Computed values

Compound	Space group	Case	Method	Remark	Result
Ti₃CS	Cmcm	-	PBEsol	-	density of states within about 0.4 eV of the Fermi level 0.465 states/eV per atom
MgZr₂Ir₃	P4/mmm	ruthenium substituting for iridium (next to 6 Ir, 4 Mg and 4 Zr), 1 in 12	optB88-vdW	-	density of states within about 0.4 eV of the Fermi level 0.507 states/eV per atom
Mo5Cr3N8	Pmm2	neutral Mo vacancy (site 4 of 4), 32-atom cell	r2SCAN	-	density of states within about 0.4 eV of the Fermi level 0.338 states/eV per atom; spin polarisation near the Fermi level 26.63 %; net spin moment of the cell 9.698 μB; largest spin moment on one atom 2.411 μB
InSnBi	F-43m	-	LDA	doubtful	density of states within about 0.4 eV of the Fermi level 0.280 states/eV per atom
CaCo₄P₂	P4₂/mnm	neutral cobalt-site vacancy, 28-atom cell	SOGGA	-	density of states within about 0.4 eV of the Fermi level 0.983 states/eV per atom
YRh₅SnP₂	P4/mmm	silicon substituting for tin, 1 in 4	r2SCAN+SOC	-	density of states within about 0.4 eV of the Fermi level 0.396 states/eV per atom
TiAu₂	I4/mmm	iron substituting for titanium, 1 in 9	r2SCAN+rVV10	-	density of states within about 0.4 eV of the Fermi level 0.528 states/eV per atom; spin polarisation near the Fermi level 21.48 %; net spin moment of the cell 7.153 μB; largest spin moment on one atom 3.460 μB
ordered Sn₀.₄Si₀.₆	Cm	antimony substituting for tin (site 1 of 4), 1 in 12	HSE06	-	density of states within about 0.4 eV of the Fermi level 0.173 states/eV per atom
Ru4Pt2CoNiAl8	I4/mmm	-	LDA	-	density of states within about 0.4 eV of the Fermi level 0.401 states/eV per atom; spin polarisation near the Fermi level -2.59 %; largest spin moment on one atom 0.341 μB
Nb₃GaC₂	P6₃/mmc	scandium substituting for niobium (3-fold site), 1 in 24	HSE06	-	density of states within about 0.4 eV of the Fermi level 0.248 states/eV per atom
Co₇Ni	Fm-3m	iridium substituting for cobalt (next to 12 Co), 14.3% Ir	r2SCAN+SOC	-	density of states within about 0.4 eV of the Fermi level 0.882 states/eV per atom; net spin moment of the cell 13.02 μB; largest spin moment on one atom 1.994 μB; largest orbital moment on one atom, in size 0.087 μB
V3NiO8	C2	neutral H interstitial, 24-atom cell	HSE06	-	density of states within about 0.4 eV of the Fermi level 0.018 states/eV per atom; net spin moment of the cell 7 μB; largest spin moment on one atom 1.696 μB
Ti3Ta4SiC4	P3m1	-	optPBE-vdW	-	density of states within about 0.4 eV of the Fermi level 0.494 states/eV per atom
fluorite-type NiSi₂	-	chromium substituting for nickel, 1 in 16	LDA	doubtful	density of states within about 0.4 eV of the Fermi level 0.318 states/eV per atom
Ti₅Ta₅W₂	C2/m	neutral antisite tungsten on the tantalum sublattice (site 3 of 3), 36-atom cell	HISS	-	density of states within about 0.4 eV of the Fermi level 0.869 states/eV per atom
Ni₃RhAl₈	Pm-3m	-	vdW-DF-cx	-	density of states within about 0.4 eV of the Fermi level 0.452 states/eV per atom
Hf₃Ti₄N₇	R-3m	hydrogen substituting for nitrogen (site 4 of 4), 14.3% H	r2SCAN+D3(BJ)	-	density of states within about 0.4 eV of the Fermi level 0.376 states/eV per atom
Mg4Au3Ga	P4/mmm	neutral Au-on-Ga antisite, 32-atom cell	PBEsol	-	density of states within about 0.4 eV of the Fermi level 0.276 states/eV per atom
PdCuTe₄	P2/m	-	r2SCAN	-	density of states within about 0.4 eV of the Fermi level 0.508 states/eV per atom
ordered ScTe₂.₅S₀.₅	Cm	-	r2SCAN+D3(BJ)	doubtful	density of states within about 0.4 eV of the Fermi level 0.248 states/eV per atom
Hf₈Si	I4/mmm	-	PBEsol	-	density of states within about 0.4 eV of the Fermi level 0.982 states/eV per atom
Pd₂Cd	P-1	-	PBEsol	-	density of states within about 0.4 eV of the Fermi level 0.537 states/eV per atom
MoZn₆	Fm-3m	-	PBEsol	-	density of states within about 0.4 eV of the Fermi level 0.671 states/eV per atom
BaIr₄Si₄	I4/m	-	LDA	-	density of states within about 0.4 eV of the Fermi level 0.275 states/eV per atom